DFT results

Within DD-PBE0 on r2SCAN geometries, an extra Mo atom in organosilicate glass (SiCOH) with CH2 as a quarter of its bridges (charge 0, mean over cells' lowest sites) (remark: not checked against measurements; the glass is a bond-switching model; this method may prefer other sites) is found to have an E_sol vs. isolated Mo atom of -0.23 eV. Within DFT (PBEsol), B-steps, running along a close-packed direction with triangular microfacets, on the (111) surface of nickel disilicide (fluorite structure, unreconstructed, terrace ending in a whole Si-Ni-Si layer, one layer high, from the vicinal (110) surface with terraces 4.4 Å wide, third lowest-energy edge termination in PBEsol at midway chemical potentials, whose least coordinated atom is Si with 3 neighbours, with 1 more Si atom per period than the crystal and its terraces would have, for the Si atom with 9 neighbours within 2.80 Å) is found to have an outward displacement from the bulk position normal to the vicinal surface of 0.10 Å and an average change from bulk in the lengths of bonds to neighboring atoms of -0.9 %. Within PBEsol (partly with r2SCAN force constants) + T-matrix and Boltzmann transport, a substitutional fluorine impurity in silicon (neutral charge state, 1 unpaired electron, off-site F, resembling a vacancy–interstitial pair, defect concentration 1 × 10²⁰ cm⁻³) (remark: the same calculation in r2SCAN missed its lab check; leaves out scattering by the defect's spin or reorientation; rough, as its spin state depends on the k-points; rough, as an atom is too loosely held to be harmonic) is found to have an average phonon-defect relaxation rate 1/τ at 1 THz, force-constant change only of 2.3 ns⁻¹, an average phonon-defect relaxation rate 1/τ at 1.5 THz, force-constant change only of 110 ns⁻¹, an average phonon-defect relaxation rate 1/τ at 2 THz, force-constant change only of 130 ns⁻¹, an average phonon-defect relaxation rate 1/τ at 3 THz, force-constant change only of 160 ns⁻¹, an average phonon-defect relaxation rate 1/τ at 4 THz, force-constant change only of 130 ns⁻¹ and an average phonon-defect relaxation rate 1/τ at 6 THz, force-constant change only of 140 ns⁻¹. GaMe3 adsorbed on α-quartz SiO2(0001) with 9.7 geminal silanols per nm² (molecularly adsorbed at 0.70 per nm²) was studied in ωB97M-V//r2SCAN+rVV10 (remark: the same calculation in r2SCAN+rVV10 missed its lab check), where its adsorption energy E_ads (negative = exothermic) equals -0.68 eV.